First-principles data

ordered Pd3PtZn0.5Cd1.5 [I4mm, #107] | GGA-PBEsol | Debye temperature derived from elastic moduli: 285.2 K
Pt4Ag5 [I4/mmm] | PET-OMAD-S (machine-learned potential) | Voigt–Reuss–Hill shear modulus: 50.57 GPa | Young's modulus (Voigt–Reuss–Hill average): 137.9 GPa | elastic tensor component C11: 239.8 GPa | elastic tensor component C12: 116.0 GPa | elastic tensor component C13: 146.7 GPa | elastic tensor component C33: 217.3 GPa
FrSrF3 [Pm-3m, #221], neutral point defect V_F, supercell size: 35 atoms | r²SCAN | total spin moment m_s of the cell: 1 μ_B | largest local magnetic moment (spin contribution): 0.028 μ_B
InGeTe [R-3m, #166] | r²SCAN+D3(BJ) | cell length a: 4.195 Å | unit-cell parameter c: 36.84 Å | ρ_calc: 5.591 g cm⁻³ | ⟨d_NN⟩: 2.657 Å | average interlayer distance d: 12.28 Å
Ba2Pt4Ga3Sb [C222], Sr substituting for Ba, 1 in 6 | GGA-PBEsol | substitution energy: -0.07 eV
A15 V3Ge [Pm-3n, #223], point defect Cr_Ge, 12.5% Cr doping | r²SCAN | cell length a: 4.726 Å | average nearest-neighbor distance at the 12-coordinate dopant site: 2.613 Å | relative change in volume per atom: -0.609 %
Mo2SSe2Te, sheet | GGA-PBEsol (remark: doubtful) | valence band maximum below the vacuum level: 5.38 eV
A15 Ta3Au [Pm-3n, #223], point defect Cr_Au, on 1 of 8 sublattice sites | rMS-RPBEl | DOS within ~0.4 eV of E_F: 0.995 states/eV per atom
α-LaB3O6, point defect Al_B (3-fold site), on 1 of 12 sublattice sites | LDA (remark: doubtful: it includes the strain energy of another functional's geometry) | substitution energy: -0.77 eV
Ba5In2Sn [Fmmm], Sb substituting for Sn, 1 in 4 | HSE | substitution energy: -1.20 eV
Mn5Al [Cmmm, #65], (100) surface plane, film thickness 3.9 Å | PBEsol+SOC (remark: doubtful) | work function φ: 5.01 eV
PtSnV2Se8 [C2/m, #12], 2D form, 1L | r²SCAN+D3(BJ) | work function φ: 5.77 eV